Computed values

We ran rev-vdW-DF2 on r2SCAN+rVV10 geometries on the reaction B-N + H2 → B-H + H-N of one molecule with one B-N bond in amorphous BN with sp² bonding (one representative bond, d(B–N) = 1.45 Å, forming ∠B–N–B = 116° and 130°, attacked B bound to 3 N, leaving N to 3 B) (remark: not checked against measurements; the glass is a bond-switching model) and found that its initial-state energy (molecule next to the bond) referenced to the free gas and the bare glass is 1.26 eV.

We ran r2SCAN+rVV10 on the reaction Si-C + H2O → Si-OH + H-C of one molecule with one Si-C bond in hydrogenated amorphous silicon carbonitride (SiCN:H) with 39% H (modelled as Si36N22C28H54) (at one 1.91 Å bond picked for a low transition state, with the attacked Si bonded to 1 N and 3 C, and the leaving C to 4 Si at angles of 99°, 102° and 108° to the bond) (remark: not checked against measurements; the glass is a bond-switching model) and found that its initial-state energy (molecule next to the bond) referenced to the free gas and the bare glass is -0.23 eV.

We ran PBE0-D3(BJ) on r2SCAN+rVV10 geometries on the reaction Si-CH3 + H2O → Si-OH + CH4 of one molecule with one Si-CH3 bond in OSG (SiCOH) with one methyl group per Si atom (modeled as Si₂₂C₂₂O₃₃H₆₆) (one site picked for a low-lying TS, d(Si–C) = 1.85 Å, attacked Si bound to 2 O + 2 C, leaving C to 3 H + 1 Si, ∠Si–C–X = 111°, 111°, 113°) (remark: not checked against measurements; the glass is a bond-switching model) and found that its initial-state energy (molecule next to the bond) referenced to the free gas and the bare glass is -0.41 eV.

We ran r2SCAN+rVV10 on the reaction Si-O + HCl → Si-Cl + H-O of one molecule with one Si-O bond in SiO₂ in non-crystalline form (one representative site, d(Si–O) = 1.62 Å, ∠Si–O–Si = 140°, attacked Si bound to 4 O, leaving O to 2 Si) (remark: not checked against measurements; a learned potential made the glass) and found that its initial-state energy (molecule next to the bond) referenced to the free gas and the bare glass is -0.43 eV.

When the reaction Si-Si + NH3 → Si-NH2 + H-Si of one molecule with one Si-Si bond in hydrogenated amorphous silicon carbide (SiC:H) with 42% H (modelled as Si40C44H60) (at one 2.39 Å bond picked for a low transition state, with the attacked Si bonded to 2 C and 2 Si, and the leaving Si to 1 H, 2 C and 1 Si at angles of 98°, 116° and 116° to the bond) is calculated with r2SCAN+rVV10 (remark: not checked against measurements; the glass is a bond-switching model), the initial-state energy (molecule next to the bond) referenced to the free gas and the bare glass is -0.03 eV.

When the reaction Al-O + H2O → Al-OH + H-O of one molecule with one Al-O bond in amorphous MgAl2O4 (at one 1.84 Å bond picked for a low transition state, with the attacked Al bonded to 5 O, and the leaving O to 2 Al and 1 Mg at angles of 94° and 141° to the bond) is calculated with PBE0-D3(BJ) on r2SCAN+rVV10 geometries (remark: not checked against measurements; a learned potential made the glass; other bonds change too; the search is unsure in glasses with a metal), the initial-state energy (molecule next to the bond) referenced to the free gas and the bare glass is -0.60 eV.

When the reaction B-N + NH3 → B-NH2 + H-N of one molecule with one B-N bond in amorphous SiBCN with 8% H (modelled as Si28B24N54C8H10) (at one 1.48 Å bond picked for a low transition state, with the attacked B bonded to 2 N and 1 C, and the leaving N to 2 B and 1 Si at angles of 102° and 112° to the bond) is calculated with PBE0-D3(BJ) on r2SCAN+rVV10 geometries (remark: not checked against measurements; the glass is a bond-switching model; this glass's gap and easiest reactions may be those of defects), the initial-state energy (molecule next to the bond) referenced to the free gas and the bare glass is -0.59 eV.

We ran rev-vdW-DF2 on r2SCAN+rVV10 geometries on the reaction As-As + H2O → As-OH + H-As of one molecule with one As-As bond in As₂Se₃ in non-crystalline form (at one 2.48 Å bond picked as typical, with the attacked As bonded to 2 Se and 1 As, and the leaving As to 2 Se and 1 As at angles of 87° and 88° to the bond) (remark: not checked against measurements; a learned potential made the glass) and found that its initial-state energy (molecule next to the bond) referenced to the free gas and the bare glass is -0.44 eV.

When the reaction Si-O + H2O → Si-OH + H-O of one molecule with one Si-O bond in amorphous SiO_x (x = 1.5) in a supercell of composition Si₄₄O₆₆ (one site chosen for a low TS energy: bond length 1.65 Å, Si under attack bound to 3 O and 1 Si, departing O bound to 2 Si, ∠Si–O–Si = 121°) is calculated with r2SCAN+rVV10 (remark: not checked against measurements; the glass is a bond-switching model), the initial-state energy (molecule next to the bond) referenced to the free gas and the bare glass is -0.55 eV.

When the reaction Si-O + H2O → Si-OH + H-O of one molecule with one Si-O bond in Si₃₀C₁₀O₅₅H₃₀ model of organosilicate glass (SiCOH) with a methyl-to-silicon ratio of 1:3 (one representative site, d(Si–O) = 1.6 Å, ∠Si–O–Si = 164°, attacked Si bound to 4 O, leaving O to 2 Si) is calculated with PBE0-D3(BJ) on r2SCAN+rVV10 geometries (remark: not checked against measurements; the glass is a bond-switching model), the initial-state energy (molecule next to the bond) referenced to the free gas and the bare glass is -0.30 eV.

When the reaction Si-CH3 + H2 → Si-H + CH4 of one molecule with one Si-CH3 bond in Si₂₇C₁₈O₄₅H₅₄ model of porous organosilicate glass (SiCOH) with two methyls for every three silicon atoms (for one representative 1.84 Å Si–C bond, attacked Si coordinated by 3 O and 1 C, leaving C by 3 H and 1 Si, at 111°, 111° and 111° to the breaking bond) is calculated with rev-vdW-DF2 on r2SCAN+rVV10 geometries (remark: not checked against measurements; the glass is a bond-switching model), the initial-state energy (molecule next to the bond) referenced to the free gas and the bare glass is -0.08 eV.

We ran rev-vdW-DF2 on r2SCAN+rVV10 geometries on the reaction Si-N + H2O → Si-OH + H-N of one molecule with one Si-N bond in hydrogenated amorphous silicon nitride (SiN:H) with 20% H (modelled as Si44N62H26) (at one 1.79 Å bond picked for a low transition state and for a low product, with the attacked Si bonded to 1 H and 3 N, and the leaving N to 1 H and 2 Si at angles of 109° and 136° to the bond) (remark: not checked against measurements; the glass is a bond-switching model; includes a lasting rearrangement of the glass) and found that its initial-state energy (molecule next to the bond) referenced to the free gas and the bare glass is -0.63 eV.

We ran rev-vdW-DF2 on r2SCAN+rVV10 geometries on the reaction Si-O + HF → Si-F + H-O of one molecule with one Si-O bond in Hf₂Si₂O₅N₂ in non-crystalline form (one typical bond, r = 1.68 Å, attacked Si with CN_O = 2 and CN_N = 2, leaving O with CN_Si = 1 and CN_Hf = 2, leaving-atom angles to the bond 92°/127°) (remark: not checked against measurements; a learned potential made the glass; the search is unsure in glasses with a metal) and found that its initial-state energy (molecule next to the bond) referenced to the free gas and the bare glass is -0.21 eV.

We ran PBE0-D3(BJ) on r2SCAN+rVV10 geometries on the reaction Si-O + H2 → Si-H + H-O of one molecule with one Si-O bond in borophosphosilicate glass with three B and two P to 14 Si (modelled as Si28B6P4O75) (at one 1.62 Å bond picked for a low product, with the attacked Si bonded to 4 O, and the leaving O to 1 B and 1 Si at an angle of 121° to the bond) (remark: not checked against measurements; the glass is a bond-switching model; other bonds change too; includes a lasting rearrangement of the glass) and found that its initial-state energy (molecule next to the bond) referenced to the free gas and the bare glass is 0.03 eV.

When the reaction Si-O + H2O → Si-OH + H-O of one molecule with one Si-O bond in amorphous SiOₓ with x = 1.75 (modelled as Si40O70) (at one 1.63 Å bond picked for a low transition state, with the attacked Si bonded to 4 O, and the leaving O to 2 Si at an angle of 137° to the bond) is calculated with r2SCAN on r2SCAN+rVV10 geometries (remark: not checked against measurements; the glass is a bond-switching model), the initial-state energy (molecule next to the bond) referenced to the free gas and the bare glass is -0.34 eV.

We ran r2SCAN+rVV10 on the reaction Al-O + H2S → Al-SH + H-O of one molecule with one Al-O bond in Al₂O₃ in non-crystalline form (breaking one 1.77 Å bond, chosen for its low saddle-point energy, between an attacked Al with 4 O ligands and a leaving O linking 3 Al at 91° and 138° to the bond) (remark: not checked against measurements; a learned potential made the glass; the search is unsure in glasses with a metal) and found that its initial-state energy (molecule next to the bond) referenced to the free gas and the bare glass is 0.47 eV.

When the reaction Al-N + NH3 → Al-NH2 + H-N of one molecule with one Al-N bond in amorphous AlN (at one 2.06 Å bond picked for a low transition state, with the attacked Al bonded to 5 N, and the leaving N to 4 Al at angles of 99°, 116° and 137° to the bond) is calculated with rev-vdW-DF2 on r2SCAN+rVV10 geometries (remark: not checked against measurements; a learned potential made the glass; other bonds change too; the search is unsure in glasses with a metal), the initial-state energy (molecule next to the bond) referenced to the free gas and the bare glass is 0.80 eV.

When the reaction Si-Si + H2O → Si-OH + H-Si of one molecule with one Si-Si bond in hydrogenated amorphous silicon, with 10% H (modelled as H12Si108) (at one 2.35 Å bond picked as typical, with the attacked Si bonded to 4 Si, and the leaving Si to 4 Si at angles of 98°, 100° and 102° to the bond) is calculated with PBE0-D3(BJ) on r2SCAN+rVV10 geometries (remark: not checked against measurements; a learned potential made the glass; some cells of the glass have a lower form), the initial-state energy (molecule next to the bond) referenced to the free gas and the bare glass is 1.02 eV.

When the reaction Y-O + H2O → Y-OH + H-O of one molecule with one Y-O bond in amorphous Y2Si2O7 (at one 2.32 Å bond picked for a low transition state, with the attacked Y bonded to 8 O, and the leaving O to 1 Si and 2 Y at angles of 100° and 163° to the bond) is calculated with r2SCAN+rVV10 (remark: not checked against measurements; a learned potential made the glass; other bonds change too; the search is unsure in glasses with a metal), the initial-state energy (molecule next to the bond) referenced to the free gas and the bare glass is -1.74 eV.

When the reaction Si-N + H2 → Si-H + H-N of one molecule with one Si-N bond in a-SiOCN containing 11 at.% H (Si₄₀O₄₀N₁₈C₁₀H₁₄ cell) (one bond of length 1.75 Å, chosen for low product energy, between the attacked Si (bound to 2 O and 2 N) and the departing N (bound to 3 Si, at 125° and 126° to the bond)) is calculated with r2SCAN+rVV10 (remark: not checked against measurements; the glass is a bond-switching model), the initial-state energy (molecule next to the bond) referenced to the free gas and the bare glass is -0.13 eV.

We ran PBE0-D3(BJ) on r2SCAN+rVV10 geometries on the reaction Zr-O + H2O → Zr-OH + H-O of one molecule with one Zr-O bond in amorphous Zr2Al2O7 (at one 2.28 Å bond picked as typical, with the attacked Zr bonded to 8 O, and the leaving O to 2 Al and 2 Zr at angles of 99°, 102° and 135° to the bond) (remark: not checked against measurements; a learned potential made the glass; other bonds change too; the search is unsure in glasses with a metal) and found that its initial-state energy (molecule next to the bond) referenced to the free gas and the bare glass is 1.81 eV.

When the reaction Zn-O + H2O → Zn-OH + H-O of one molecule with one Zn-O bond in Zn₂SiO₄ in non-crystalline form (one typical site with d(Zn–O) = 1.96 Å, CN(attacked Zn) = 4 O, CN(leaving O) = 1 Si + 2 Zn, angles at O = 113° and 121° to this bond) is calculated with PBE0-D3(BJ) on r2SCAN+rVV10 geometries (remark: not checked against measurements; a learned potential made the glass; other bonds change too; the search is unsure in glasses with a metal), the initial-state energy (molecule next to the bond) referenced to the free gas and the bare glass is -0.29 eV.

We ran PBE0-D3(BJ) on r2SCAN+rVV10 geometries on the reaction Ti-O + H2 → Ti-H + H-O of one molecule with one Ti-O bond in TiO₂ in non-crystalline form (one representative bond, d(Ti–O) = 1.92 Å, forming ∠Ti–O–Ti = 97° and 155°, attacked Ti bound to 6 O, leaving O to 3 Ti) (remark: not checked against measurements; a learned potential made the glass; other bonds change too; the search is unsure in glasses with a metal) and found that its initial-state energy (molecule next to the bond) referenced to the free gas and the bare glass is 0.66 eV.

When the reaction Si-C + H2O → Si-OH + H-C of one molecule with one Si-C bond in H-free amorphous silicon oxycarbide with 9 at.% C (Si₄₂C₁₀O₆₄ model) (at a 1.89 Å scissile bond chosen as representative, where the attacked silicon has 2 O and 2 C ligands and the leaving carbon binds 4 Si, its other bonds at 84°, 103° and 112° to this one) is calculated with rev-vdW-DF2 on r2SCAN+rVV10 geometries (remark: not checked against measurements; the glass is a bond-switching model), the initial-state energy (molecule next to the bond) referenced to the free gas and the bare glass is 0.17 eV.